Simulation summary

## Cl2 bound to hydroxylated bixbyite-phase Y2O3(111), areal density of bridging OH 3.1/nm², coverage 0.52 per nm², intact
HSE06-D3//r2SCAN+rVV10 results
remark: not checked against measurements; partly dissociated, with a bond stretched by over 18%
ΔE_ads (negative means binding): -1.22 eV

## Hf(NMe2)4 adsorbed on fluorinated monoclinic HfO2(-111), with 18.3 F per nm², coverage 0.76 per nm², intact
ωB97M-V//r2SCAN+rVV10 results
remark: not checked against measurements; the surface is metastable, as it has a lower form; a bond of the surface opens
ΔE_ads (negative means binding): -2.72 eV

## AlCl3 adsorbate on an AlN(10-10) slab whose top Al each carry one F and whose top N each carry one H, coverage 1.08 per nm², intact
r2SCAN+rVV10 results
remark: not checked against measurements; counts from the monomer, though the vapour can be largely dimers
ΔE_ads (negative means binding): -1.40 eV

## adsorbed Al(Me-amd)Cl2 on Al3Sc(111) with Al/Sc termination, Me-amd: N,N'-dimethylacetamidinate
optB88-vdW//rev-vdW-DF2 results
remark: the same calculation in rev-vdW-DF2 missed its lab check; a pose with a barely broken bond is lower; some starts fell apart, so it may be short-lived
binding energy to the surface (negative if bound): -1.58 eV
ΔE_form, energy zero set by solid Al and CH4, NH3, HCl and H2 gases: -0.98 eV

## AlMe2Cl adsorbed on bare rutile GeO2(110), coverage 0.93 per nm², intact
RPBE-D3//r2SCAN+rVV10 results
remark: not checked against measurements; depends on the slab's thickness; counts from the monomer, though the vapour can be largely dimers; at best metastable, as a reacted form is lower in r2SCAN+rVV10
ΔE_ads (negative means binding): -1.89 eV

## atomic Cl adsorbed on Al-terminated θ-CuAl2(001)
r2SCAN+rVV10//rev-vdW-DF2 results
remark: the same calculation in rev-vdW-DF2 missed its lab check
binding energy to the surface (negative if bound): -3.91 eV
E_f (vs. HCl(g), H2(g)): -1.64 eV

## CH3I on hydroxylated α-cristobalite SiO2(101) with 4.9 Q3 silanols per nm², coverage 0.61 per nm², intact
rev-vdW-DF2//r2SCAN+rVV10 results
remark: the same calculation in r2SCAN+rVV10 missed its lab check
ΔE_ads (negative means binding): -0.39 eV

## H2O over hydroxylated h-La2O3(0001) (hexagonal, 10.0 OH per nm²), coverage 0.83 per nm², intact
RPA@PBEsol//r2SCAN+rVV10 results
remark: not checked against measurements; one of several forms of this termination; the surface is metastable, as it has a lower form
ΔE_ads (negative means binding): -0.74 eV

## H2 adsorbed on Al-terminated RuAl(100)
optB88-vdW//rev-vdW-DF2 results
remark: the same calculation in rev-vdW-DF2 missed its lab check
binding energy to the surface (negative if bound): -0.06 eV

## atomic N adsorbed on Mo(110), with half a layer of O in threefold hollows (2×1), coverage 0.89 per nm²
rev-vdW-DF2 results
remark: not checked against measurements
ΔE_ads (negative means binding): -6.28 eV
energy of adsorption from half an isolated N2 molecule: -1.12 eV

## MgCp2 adsorbed on Si(100)-(2×1), with one H on each dimer atom, coverage 0.85 per nm², intact
r2SCAN+rVV10 results
remark: not checked against measurements
ΔE_ads (negative means binding): -0.48 eV

## SiO adspecies on the Al termination of Al3Ta(110)
rev-vdW-DF2 results
remark: this method missed its lab check
binding energy to the surface (negative if bound): -2.20 eV
E_form (ref. H2O(g), SiH4(g), H2(g)): -0.89 eV

## HfCl4/c-TaN(100), clean surface, distorted, coverage 0.65 per nm², intact
r2SCAN+rVV10 results
remark: this method missed its lab check; the thin slab distorts; the surface is metastable, as it has a lower form
ΔE_ads (negative means binding): -4.23 eV

## MeOH adsorbed on bare β-Ga2O3(010), coverage 0.73 per nm², intact
ωB97M-V//r2SCAN+rVV10 results
remark: the surface is metastable, as it has a lower form
ΔE_ads (negative means binding): -1.85 eV

## RhCl(PF3)2 adsorbed on Rh(111) precovered with 5.1 C2H5 per nm², 1.57 nm² cell
rev-vdW-DF2 results
remark: this method missed its lab check on clean surfaces
binding energy to the surface (negative if bound): -1.84 eV

## adsorbed CH3 on a ruthenium (0001) surface already covered with 1.3 ethylbenzene molecules per square nanometer, 1.59 nm² cell, PhEt: ethylbenzene
optB88-vdW//rev-vdW-DF2 results
remark: the same calculation in rev-vdW-DF2 missed its lab check on clean surfaces
binding energy to the surface (negative if bound): -2.17 eV